gaseous Mn(NH2)(CO)3, name: amidotricarbonylmanganese / r2SCAN-D4//ωB97X-D3(BJ) / E(triplet) − E(singlet) 0.67 eV
Re (P6_3/mmc), vacancy-assisted In migration, substituting for Re, as a complex with a vacant Re site / r2SCAN (remark: not checked against measurements) / migration energy in the (001) plane 1.91 eV / upper bound on the 3D migration barrier 1.96 eV / highest saddle-point energy for solute jumps, relative to the most stable solute–vacancy pair 1.08 eV / impurity–vacancy binding energy (positive if attractive) 0.44 eV
clean NiO(100), etch step SOCl2(g) → Cl (on 1 Ni) + SOCl (on 2 Ni and 1 O), with the surface's Ni-O parted (SOCl2 breaking its S-Cl bond), surface unit cell of 1.38 nm² / rev-vdW-DF2//r2SCAN+rVV10 (remark: not checked against measurements; no Hubbard U; the path starts from an adduct; the saddle covers only a later part of the step; the saddle covers only part of the step; the saddle may be that of another motion) / Ea,rev 0.09 eV
amorphous oxide of Ga and Zn in the atomic ratio 5:1, Ga atom (bonded to 4 O at 1.81 to 1.90 Å), quenched structure 8, no defects / HSE06 on r2SCAN geometries (remark: such values missed their lab check; a learned potential made the glass) / ⁷¹Ga C_Q -18.5 MHz
W (Pm-3n), Pd interstitial (Pd_i) / RPBE on r2SCAN geometries (remark: not checked against measurements) / Pd defect formation energy (reference: elemental bulk Pd) 7.12 eV
F-containing a-HfO2 with 5.0 HF/nm² adsorbed (rearranged structure), removal of one surface atom as H2O(g), surface unit cell of 1.20 nm² / RPBE//r2SCAN+rVV10 (remark: not checked against measurements; a rebuilt layer, which a real surface needn't reach; an upper bound; one patch of a glass that a learned potential made) / removal energy of the most easily removed site found, with surface species providing any ligands 0.78 eV
S vacancy with added H near the interface of amorphous SiO2 on monolayer MoS2, at a depth of 1.5 Å in single-layer MoS2 from interface 1 / HISS (remark: one site in one model; a broken-symmetry spin state; not checked against measurements) / binding energy of H relative to a free H atom (positive if bound), charge state -1 before and after binding 2.82 eV
O atom adsorbed on Ru(10-15) at an O precoverage of 11.8 nm⁻², 1.35 nm² surface supercell / RPBE//rev-vdW-DF2 (remark: the same calculation in rev-vdW-DF2 missed its lab check on clean surfaces; the layer rearranges into a higher form than its reference, and a lower one may exist; the search may have missed a lower arrangement of the layer) / formation energy referenced to gas-phase H2O and H2 1.43 eV / adsorption energy penalty vs. the clean surface (positive = weaker binding) 1.90 eV
the reaction CH3C(CH2)CH3* → CH3C(CH2)CH2* + H* on Al/Cu-terminated η2-CuAl(001) (axes b < c < a) / harmonic transition-state theory on optB88-vdW//rev-vdW-DF2 (remark: the same calculation in rev-vdW-DF2 missed its lab check on barriers) / log10 of the forward rate constant in s⁻¹ at 200 °C 1.8 / log10 of the forward rate constant in s⁻¹ at 300 °C 3.9 / log10 of the forward rate constant in s⁻¹ at 400 °C 5.4 / base-10 logarithm of the per-site reverse rate constant in s⁻¹ at 300 °C and unit coverages 2.2 / reactive sticking coefficient at 300 °C (log10) -3.0
C interstitial transport along the (011) twin in C54-structured TiSi2, axes labelled shortest to longest as a, b, c / RPBE (remark: not checked against measurements) / migration barrier Em, [100] direction 0.86 eV / migration barrier Em, [01-1] direction 0.82 eV / migration barrier along the easiest direction, referenced to bulk -0.02 eV / migration barrier in the easiest direction minus the bulk's, plus the segregation energy -0.15 eV
bulk BP (F-43m) in which Mg substitutes for 6.25% of the B (N_Mg = 2.7×10²¹ cm⁻³), ordered array of charge-neutral dopants, undoped r2SCAN cell parameters, dopant point group -43m / r2SCAN (remark: not checked against measurements) / mean Mg nearest-neighbour bond length 2.275 Å / Mg off-centering distance 0.00 Å / mean nearest-neighbour distance at the substitution site in the pristine host 1.964 Å
Ta2AlC (P6_3/mmc), one N atom captured by the C monovacancy, N adjacent to 6 Ta, relative to the defect-free crystal and gas-phase N2, pure C as reservoir for the removed C / PBEsol on rescaled r2SCAN geometries (remark: not checked against measurements) / dissolution energy neglecting zero-point vibrations -0.64 eV / ΔE_sol (with r2SCAN ZPE correction) -0.62 eV
ZrO2 (Pca21), polar orthorhombic structure, axes b < c < a, in shear on (110) along [001], other stresses relaxed / r2SCAN / lowest Γ-point optical mode frequency at a shear strain of 7.9% (imaginary frequencies given as negative) 2.40 THz
the gas-phase ligand exchange WO(CH3)Cl3 + Al(CH3)3 → WO(CH3)2Cl2 + Al(CH3)2Cl / PW6B95-D3(BJ) on a saddle from the learned potential OrbMol-v2 (remark: not checked against measurements; DFT didn't confirm this saddle) / electronic energy of the transition state for step 1 of 2 on the singlet pathway relative to the separated reactants -39.4 kJ/mol
Sb2Te3 (R-3m), tetradymite structure, in tension along [10-10], other stresses relaxed / rev-vdW-DF2 (remark: not checked against measurements; in r2SCAN+rVV10 an instability sets in before the peak) / critical engineering strain εc at peak tensile stress 25 %
amorphous In-Ga oxide (In:Ga = 1:5), O atom (bonded to 2 In and 2 Ga; to 1 In and 2 Ga without the defect; 1.89 Å from the defect) at an O vacancy (charge +2; the missing O was bonded to 1 In and 2 Ga; nearest metals In at 1.9 Å, Ga at 2.0 Å, Ga at 2.6 Å, Ga at 2.7 Å and In at 3.3 Å) / LAK on r2SCAN geometries (remark: such values missed their lab check; a learned potential made the glass; includes a lasting rearrangement of the glass) / ¹⁷O QCC (C_Q) 2.95 MHz
amorphous Ga-Zn oxide (Ga:Zn = 1:5), Zn atom (bonded to 4 O; 3.89 Å from the defect) at an O vacancy (charge +2; the missing O was bonded to 1 Ga and 3 Zn; nearest metals Zn at 1.8 Å, Zn at 2.1 Å, Zn at 2.3 Å, Ga at 2.5 Å and Zn at 3.2 Å) / r2SCAN (remark: not checked against measurements; a learned potential made the glass; without the cell's charged background, about 0.2 eV higher per unit of positive charge; with the core hole its sign may differ) / initial-state contribution to the Zn 1s binding energy shift from the average over Zn atoms in the defect-free film 0.20 eV / initial-state chemical shift of the Zn 1s XPS binding energy from the same atom's defect-free value 0.01 eV
reaction Mo(CH2CHCH2)Cp(CO)2* → Mo(cyclo[CCHCHCHCH])(CH2CHCH2)(CO)2* + H* on Mo(110) precovered with 9.1 CO per nm², 1.75 nm² surface supercell / harmonic transition-state theory on RPBE//rev-vdW-DF2 (remark: the barrier may be far too high, as the path may not begin at the reactant's lowest pose; any barrier to entering the layer is left out; may be too fast, as any rise to the separated fragments isn't counted) / base-10 logarithm of the reaction probability per incident gas molecule at 300 °C, if not blocked by the layer -41.1
AlN(10-10) with OH and H coadsorbed one per site on all first-layer Al and N atoms respectively, band of the O-H stretch of hydrogen-bonded OH bonded to Al and Hf (one mode per cell) at the reacting site after the step O-H* + HfCl4 → O-HfCl3* + HCl, 0.9 nm² supercell / PBEsol (remark: not checked against measurements; the product may have lower forms) / per-cell infrared absorption intensity for light polarized normal to the surface 2.2 km/mol
the reaction HCOOH* → COOH* + H* on Ir(111) precovered with 7.8 CO per nm², 1.03 nm² cell / optB88-vdW//rev-vdW-DF2 (remark: not checked against measurements; the layer rearranges into a higher form than its reference, and a lower one may exist) / ΔE_rxn (species adsorbed separately) -0.23 eV
free-standing θ-Al2O3(-201) slab (C2/m) with 4 cation layers, indexing cell: 11.8 × 2.9 × 5.6 Å, adsorbates: none / one-shot HSE06 on r2SCAN+rVV10 orbitals and geometries (remark: this method missed its lab check; the k-mesh can miss a band edge) / ionisation energy from the bulk band edge (mean of both faces) 8.73 eV
a-InGaZnO (In:Ga:Zn = 4:1:1), O atom (bonded to 2 In and 1 Ga; 2.73 Å from the defect) at an O vacancy holding one H (charge -1; as H on metal; the missing O was bonded to 3 In and 1 Zn; nearest metals In at 1.9 Å, Zn at 2.2 Å, In at 2.3 Å, In at 2.5 Å and Ga at 3.2 Å) / r2SCAN (remark: such values missed their lab check; a learned potential made the glass; it may ionize in a larger cell; metals trap two of the electrons, and in HSE06 such forms are almost never as stable as charge +1) / ¹⁷O QCC (C_Q) 4.00 MHz / asymmetry parameter of the nuclear quadrupole interaction 0.35
the gas-phase dissociative electron attachment e⁻ + SbMe2(tBu) → SbMe2⁻ + tBu / ωB97M-V//ωB97X-D3(BJ) (remark: not checked against measurements) / Eth (thermochemical, 0 K) 1.31 eV
the reaction CH3CCH3* → CH3CCH2* + H* on Ni/Si-terminated NiSi(010) (axes b < a < c) / optB88-vdW//rev-vdW-DF2 (remark: the same calculation in rev-vdW-DF2 missed its lab check; the barrier may be too low, as DFT didn't follow the whole path) / activation energy (Ea) relative to the adsorbed reactant state 1.01 eV
amorphous ZrO2 on amorphous SiO2, Si atom (bonded to 4 O at 1.61 to 1.64 Å; 3.5 Å from the defect's centre; 2.4 Å into the amorphous SiO2 from the interface) at interstitial H (charge +1; 2.0 Å into the amorphous SiO2 from the interface) in a stack / r2SCAN ΔSCF on HSE06 geometries (remark: atoms' shifts narrowly missed their lab check; one small model of the interface; the frozen core made Si's shifts 12% too large in test molecules) / Si 2p core-level shift with respect to the mean binding energy in the interior of a-SiO2 without the defect -0.02 eV
a shorted capacitor of polar (Pca21) HfO2 (001) between Mo(110) electrodes, 8 cation planes thick, bcc Mo strained to fit the film, abrupt single-domain model, polarization counted from cubic fluorite, with 1/2 N added for each outermost cation at its top interface, polarized toward the top interface, at the interface that the polarization points toward / r2SCAN+rVV10 (remark: not checked against measurements) / interfacial N–Mo contact density (N in the film, Mo in the electrode) 11.5 per nm² / minimum d(N–Mo) across the interface (film N, electrode Mo) 2.04 Å / mean contact distance d(N_film–Mo_electrode) 2.13 Å / interfacial O–Mo contact density (O in the film, Mo in the electrode) 12.7 per nm² / minimum d(O–Mo) across the interface (film O, electrode Mo) 2.13 Å / mean contact distance d(O_film–Mo_electrode) 2.21 Å
isolated Pt adatom on Cu(111) under 1.5% biaxial tensile strain / RPBE (remark: not checked against measurements) / adatom migration barrier for hopping in the most favorable direction 0.048 eV
a-In2O3, O atom (bonded to 3 In; 3.03 Å from the defect) at interstitial H (charge -1; as H on metal; nearest metals In at 1.9 Å, In at 2.0 Å, In at 2.8 Å, In at 3.0 Å and In at 3.3 Å) / r2SCAN (remark: such values missed their lab check; a learned potential made the glass; usually not the lowest form at this charge) / ¹⁷O QCC (C_Q) 5.36 MHz / asymmetry parameter of the nuclear quadrupole interaction 0.28
amorphous HfO2/amorphous InGaZnO4 heterostructure, O atom (bonded to 1 H at 0.97 Å, 2 Zn at 1.96 to 2.05 Å and 1 Ga at 2.09 Å; bonded to the added H; 1.1 Å into the amorphous InGaZnO4 from the interface) at interstitial H (charge +1; 1.0 Å into the amorphous InGaZnO4 from the interface) in a stack / r2SCAN ΔSCF on HSE06 geometries (remark: atoms' shifts narrowly missed their lab check; one small model of the interface) / ΔBE (O 1s, same atom, with defect minus without) 2.56 eV
gas-phase proton-transfer reaction TaBr3F2 + HF → TaBr2F3 + HBr / r2SCAN-D4//ωB97X-D3(BJ) (remark: the same calculation in ωB97M-V missed its lab check on activation energies) / enthalpy of the singlet transition state relative to the separated reactants at 298 K -22.2 kJ/mol
α-cristobalite SiO2(101) with a single-silanol density of 4.9 nm⁻², band of the torsion of OH bonded to Hf (mixed with the motion of the slab's own bonds; one mode per cell) at the reacting site after the step O-Hf(C5H5)2Cl* + H2O → O-Hf(C5H5)2(OH)* + HCl (earlier: HfCp2Cl2 binds at O-H and loses Cl as HCl), 1.6 nm² supercell / PBEsol (remark: not checked against measurements; another conformer than in r2SCAN+rVV10; the product may have lower forms; less sure, as it couples to atoms that were held) / per-cell infrared absorption intensity for light polarized normal to the surface 19 km/mol
amorphous SiO2/amorphous InGaZnO4 heterostructure, O atom (bonded to 1 Ga at 1.84 Å, 1 Zn at 2.16 Å and 2 In at 2.22 to 2.44 Å; 2.8 Å from the defect's centre; 3.8 Å into the amorphous InGaZnO4 from the interface) at interstitial O (charge -2; 3.6 Å into the amorphous InGaZnO4 from the interface) in a stack / PBEsol ΔSCF on HSE06 geometries (remark: atoms' shifts narrowly missed their lab check; one small model of the interface; includes a wider rearrangement of the stack) / ΔBE (O 1s, same atom, with defect minus without) -0.37 eV / ΔEB^initial(O 1s) vs. the same atom without the defect -0.30 eV / ΔEB^final(O 1s), screening term only, vs. the same atom without the defect -0.07 eV